The O primary knock-on atom (PKA) in silica (α-quartz type, 2-fold Si coordination, 180 atoms per supercell, 0 K, knock-on about 3° off [000-1], at 45° to the vector to a bonded atom, aimed 1.2 Å wide of the Si atom 1.1 Å downrange) was studied in r2SCAN molecular dynamics, where its maximum PKA displacement at a recoil energy of 11.9 eV equals 1.80 Å, its maximum PKA displacement at a recoil energy of 14.3 eV equals 2.07 Å, its maximum PKA displacement at a recoil energy of 17.2 eV equals 2.51 Å, its maximum PKA displacement at a recoil energy of 18.8 eV equals 2.95 Å and its maximum PKA displacement at a recoil energy of 20.6 eV equals 3.50 Å. Within r2SCAN molecular dynamics, a recoiling Al atom in Al2O3 (corundum structure, bonded to 6 O, 190-atom cell at 0 K, kicked about 3° off [10-10], 37° from pointing at a bonded neighbour, on a line that passes 0.6 Å from the Al atom 2.7 Å ahead) is found to have a maximum PKA displacement at a recoil energy of 11.9 eV of 0.99 Å, a maximum PKA displacement at a recoil energy of 17.2 eV of 1.27 Å, a maximum PKA displacement at a recoil energy of 20.6 eV of 1.37 Å, a maximum PKA displacement at a recoil energy of 24.8 eV of 1.49 Å, a maximum PKA displacement at a recoil energy of 29.7 eV of 1.61 Å and a maximum PKA displacement at a recoil energy of 35.7 eV of 1.75 Å. Within r2SCAN molecular dynamics, the Si primary knock-on atom (PKA) in SiGe (space group F-43m) (primary knock-on atom with 4 bonds to germanium, 0 K simulation cell of 144 atoms, launched roughly 3° off [-1-1-1] and 68° from head-on toward a bonded neighbor, launch line passing 2.1 Å from the germanium atom 4.1 Å ahead) is found to have a maximum PKA displacement at a recoil energy of 6.91 eV of 2.64 Å, a maximum PKA displacement at a recoil energy of 8.29 eV of 3.10 Å, a maximum PKA displacement at a recoil energy of 9.09 eV of 3.44 Å and a maximum PKA displacement at a recoil energy of 9.95 eV of 5.06 Å. Within r2SCAN molecular dynamics, the N primary knock-on atom (PKA) in aluminum nitride (space group P6₃mc) (hexagonal wurtzite lattice, struck atom bound to 4 aluminum atoms, cell of 192 atoms at 0 K, knocked in the [-0.79 -0.21 1 -0.34] direction, 40° from heading straight for a bonded atom, initial line of flight missing the aluminum atom 1.5 Å ahead by 1.2 Å) is found to have a maximum PKA displacement at a recoil energy of 11.9 eV of 1.34 Å, a maximum PKA displacement at a recoil energy of 14.3 eV of 1.68 Å, a maximum PKA displacement at a recoil energy of 17.2 eV of 2.54 Å, a maximum PKA displacement at a recoil energy of 20.6 eV of 3.27 Å, a maximum PKA displacement at a recoil energy of 24.8 eV of 3.47 Å and a maximum PKA displacement at a recoil energy of 27.1 eV of 3.47 Å. The Si primary knock-on atom (PKA) in silicon (space group Fd-3m) (struck atom bonded to 4 Si, 144 atoms per cell, 0 K, momentum transfer along [0.69 1 -0.38], 54° off the direction to a bonded atom, Si lying 4.3 Å downrange at a lateral offset of 1.2 Å) was studied in r2SCAN molecular dynamics, where its maximum PKA displacement at a recoil energy of 6.91 eV equals 2.18 Å, its maximum PKA displacement at a recoil energy of 8.29 eV equals 2.55 Å, its maximum PKA displacement at a recoil energy of 9.95 eV equals 3.02 Å, its maximum PKA displacement at a recoil energy of 10.9 eV equals 3.34 Å and its maximum PKA displacement at a recoil energy of 11.9 eV equals 5.02 Å. The O primary knock-on atom (PKA) in magnesium oxide (space group Fm-3m) (struck atom bonded to 6 Mg, 184 atoms per cell, 0 K, momentum transfer along [-0.38 0.53 1], 33° off the direction to a bonded atom, Mg lying 1.8 Å downrange at a lateral offset of 1.1 Å) was studied in r2SCAN molecular dynamics, where its maximum PKA displacement at a recoil energy of 11.9 eV equals 1.36 Å, its maximum PKA displacement at a recoil energy of 17.2 eV equals 1.76 Å, its maximum PKA displacement at a recoil energy of 20.6 eV equals 1.99 Å, its maximum PKA displacement at a recoil energy of 24.8 eV equals 2.26 Å, its maximum PKA displacement at a recoil energy of 29.7 eV equals 2.92 Å and its maximum PKA displacement at a recoil energy of 32.6 eV equals 3.31 Å. Within r2SCAN molecular dynamics, the N primary knock-on atom (PKA) in silicon nitride (β-Si3N4 structure, on a threefold axis, bonded to 3 Si, 182-atom cell at 0 K, kicked along [-0.81 1 -0.19 -0.42], 18° from pointing at a bonded neighbour, on a line that passes 0.6 Å from the Si atom 1.6 Å ahead) is found to have a maximum PKA displacement at a recoil energy of 32.6 eV of 3.54 Å and a maximum PKA displacement at a recoil energy of 35.7 eV of 3.58 Å. A recoiling Si atom in SiC (space group P63mc) (4H polytype, on one of the polytype's inequivalent sites, bonded to 4 C, 192-atom cell at 0 K, kicked along [-0.2 -0.8 1 0.35], 54° from pointing at a bonded neighbour, on a line that passes 0.7 Å from the Si atom 4.3 Å ahead) was studied in r2SCAN molecular dynamics, where its maximum PKA displacement at a recoil energy of 35.7 eV equals 2.93 Å, its maximum PKA displacement at a recoil energy of 42.8 eV equals 3.08 Å, its maximum PKA displacement at a recoil energy of 51.4 eV equals 3.22 Å, its maximum PKA displacement at a recoil energy of 61.6 eV equals 3.35 Å, its maximum PKA displacement at a recoil energy of 67.5 eV equals 4.66 Å and its maximum PKA displacement at a recoil energy of 74 eV equals 4.69 Å. Within r2SCAN molecular dynamics, the As primary knock-on atom (PKA) in gallium arsenide (space group F-43m) (struck atom bonded to 4 Ga, 144 atoms per cell, 0 K, momentum transfer along [0.17 -1 0.01], 48° off the direction to a bonded atom, Ga lying 4.4 Å downrange at a lateral offset of 1.6 Å) is found to have a maximum PKA displacement at a recoil energy of 6.91 eV of 1.58 Å, a maximum PKA displacement at a recoil energy of 9.95 eV of 2.45 Å, a maximum PKA displacement at a recoil energy of 11.9 eV of 2.95 Å, a maximum PKA displacement at a recoil energy of 14.3 eV of 3.63 Å, a maximum PKA displacement at a recoil energy of 15.7 eV of 5.41 Å and a maximum PKA displacement at a recoil energy of 17.2 eV of 5.52 Å. Within r2SCAN molecular dynamics, the Hf primary knock-on atom (PKA) in hafnia (monoclinic baddeleyite structure, axes a < b < c, β = 99°, bonded to 7 O, 192-atom cell at 0 K, kicked about 3° off [100], 33° from pointing at a bonded neighbour, on a line that passes 1.1 Å from the O atom 1.7 Å ahead) is found to have a maximum PKA displacement at a recoil energy of 42.8 eV of 3.44 Å.